Computed values

r²SCAN molecular dynamics predicts that one impact of a neutral 25 eV Ar atom on amorphous SiO2 with 4.1 Si-CH3 per nm² (incident along the normal, aimed at a point 0.1 Å from the highest Si atom, on a line that passes 1.28 Å from H 1.7 Å above the top and 1.40 Å from C 0.8 Å above the top, slab at 0 K, depths below the host's highest atom, negative above it) (remark: the total energy wasn't well conserved; one trajectory, not a mean; a learned potential made the glass) has a slab kinetic energy at 37.2 fs of 7.96 eV, a slab kinetic energy at 54.2 fs of 10.88 eV, a slab kinetic energy at 70.6 fs of 10.37 eV, a slab kinetic energy at 85.6 fs of 9.91 eV, a slab kinetic energy at 116 fs of 8.99 eV and a slab kinetic energy at 130.8 fs of 10.74 eV.

r²SCAN molecular dynamics predicts that one impact of a neutral 15 eV He atom on bare W(100) slab (normally incident, aimed 1.16 Å from one top-layer W atom and 1.63 Å from another, substrate temperature 0 K, depths relative to the highest substrate atom, negative above it) (remark: one trajectory, not a mean) has a slab kinetic energy at 58.7 fs of 3.22 eV, a slab kinetic energy at 103.3 fs of 2.31 eV and a slab kinetic energy at 145.3 fs of 2.07 eV.

r²SCAN molecular dynamics predicts that one impact of a neutral 6.8 eV Xe atom on bare Pt(111) slab (incidence angle 45° from the surface normal, impact parameters 1.59 and 1.69 Å to two top-layer Pt atoms, slab at 0 K, depth measured from the topmost host atom, positive inward) (remark: one trajectory, not a mean) has a slab kinetic energy at 1.3 fs of 0.00 eV, a slab kinetic energy at 24 fs of 0.00 eV, a slab kinetic energy at 44.4 fs of 0.00 eV, a slab kinetic energy at 64.9 fs of 0.00 eV, a slab kinetic energy at 85.8 fs of 0.02 eV and a slab kinetic energy at 108.6 fs of 0.26 eV.

r²SCAN molecular dynamics gives one impact of a neutral 25 eV Ar atom on initially bare Si(100), with buckled dimers (p(2×2)), after adding 10.2 Cl per nm² (incident along the normal, on a line that passes 1.95 Å from Cl 1.1 Å below the top and 1.75 Å from Si 4.3 Å below the top, slab at 0 K, depths below the host's highest atom, negative above it) (remark: one trajectory, not a mean) a slab kinetic energy at 1.2 fs of 0.00 eV, a slab kinetic energy at 7.1 fs of 0.00 eV, a slab kinetic energy at 13 fs of 0.00 eV, a slab kinetic energy at 19.1 fs of 0.08 eV, a slab kinetic energy at 25.5 fs of 0.74 eV and a slab kinetic energy at 32.4 fs of 2.33 eV.

r²SCAN molecular dynamics predicts that one impact of a neutral 15 eV Ar atom on monoclinic-phase HfO₂(-111) without adsorbates (incident along the normal, aimed at a point 0.1 Å from the middle of the widest gap between the top atoms, on a line that passes 0.30 Å from O 2.0 Å below the top and 1.78 Å from Hf 1.5 Å below the top, slab at 0 K, depths below the host's highest atom, negative above it) (remark: one trajectory, not a mean) has a slab kinetic energy at 1.3 fs of 0.00 eV, a slab kinetic energy at 8.9 fs of 0.00 eV, a slab kinetic energy at 16.6 fs of 0.01 eV, a slab kinetic energy at 24.4 fs of 0.08 eV, a slab kinetic energy at 33 fs of 0.57 eV and a slab kinetic energy at 42.1 fs of 2.38 eV.

r²SCAN molecular dynamics gives one impact of a neutral 25 eV Ar atom on bare Si0.5Ge0.5(100), with buckled dimers (p(2×2)) (incident along the normal, aimed at a point 0.1 Å from the middle of the widest gap between the top atoms, on a line that passes 0.51 Å from Ge 2.9 Å below the top and 1.52 Å from Ge 4.3 Å below the top, slab at 0 K, depths below the host's highest atom, negative above it) (remark: one trajectory, not a mean) a slab kinetic energy at 206.6 fs of 4.63 eV and a slab kinetic energy at 500.4 fs of 4.25 eV.

r²SCAN molecular dynamics gives one impact of a neutral 15 eV Ar atom on rearranged a-Si₃N₄ slab with NH₂ and NH species (incident along the normal, aimed at a point 0.1 Å from the highest Si atom, on a line that passes 0.60 Å from H 0.7 Å above the top and 0.66 Å from N at the top, slab at 0 K, depths below the host's highest atom, negative above it) (remark: the total energy wasn't well conserved; one trajectory, not a mean; a learned potential made the glass) a slab kinetic energy at 1.3 fs of 0.00 eV, a slab kinetic energy at 8.8 fs of 0.00 eV, a slab kinetic energy at 16.3 fs of 0.05 eV, a slab kinetic energy at 24.8 fs of 1.33 eV, a slab kinetic energy at 29 fs of 2.74 eV and a slab kinetic energy at 36.1 fs of 7.06 eV.

r²SCAN molecular dynamics predicts that one impact of a neutral 15 eV Ar atom on monolayer MoS₂ (launched straight down at a 0 K slab, toward a spot 0.1 Å from the middle of the widest space between top atoms, on a line 1.73 Å from one top S and 1.87 Å from a second, depths counted down from the highest host atom, negative values lying above it) (remark: one trajectory, not a mean) has a slab kinetic energy at 1.3 fs of 0.00 eV, a slab kinetic energy at 8.9 fs of 0.00 eV, a slab kinetic energy at 16.7 fs of 0.02 eV, a slab kinetic energy at 25 fs of 0.29 eV, a slab kinetic energy at 33.2 fs of 1.57 eV and a slab kinetic energy at 39 fs of 2.69 eV.

r²SCAN molecular dynamics predicts that one impact of a neutral 35 eV Ar atom on free sheet of graphene (normally incident, aimed 1.10 Å from one top-layer C atom and 1.11 Å from another, substrate temperature 0 K, depths relative to the highest substrate atom, negative above it) (remark: one trajectory, not a mean) has a slab kinetic energy at 1 fs of 0.00 eV, a slab kinetic energy at 6 fs of 0.00 eV, a slab kinetic energy at 11.1 fs of 0.08 eV, a slab kinetic energy at 16.7 fs of 1.76 eV, a slab kinetic energy at 19.5 fs of 4.24 eV and a slab kinetic energy at 27.1 fs of 12.82 eV.

r²SCAN molecular dynamics predicts that one impact of a neutral 25 eV O atom on bare Cu(111) (incident along the normal, aimed at a point 0.1 Å from the highest Cu atom, on a line that passes 0.10 Å from Cu at the top and 1.36 Å from Cu 2.1 Å below the top, slab at 0 K, depths below the host's highest atom, negative above it) (remark: one trajectory, not a mean) has a slab kinetic energy at 24.8 fs of 12.05 eV, a slab kinetic energy at 67.4 fs of 7.31 eV and a slab kinetic energy at 153.7 fs of 4.52 eV.

r²SCAN molecular dynamics gives one impact of a neutral 5 eV H atom on bare Mo(110) slab (incidence: normal, aim offset: 0.1 Å from the highest Mo, impact parameters: 0.10 Å (Mo, top) and 1.47 Å (Mo, 2.1 Å below top), slab: 0 K, depth origin: highest host atom (negative = above)) (remark: one trajectory, not a mean; leaves out the loss to the electrons, which may be larger) a slab kinetic energy at 0.3 fs of 0.00 eV, a slab kinetic energy at 2.1 fs of 0.00 eV, a slab kinetic energy at 3.8 fs of 0.00 eV, a slab kinetic energy at 5.9 fs of 0.06 eV, a slab kinetic energy at 6.8 fs of 0.18 eV and a slab kinetic energy at 8.7 fs of 0.23 eV.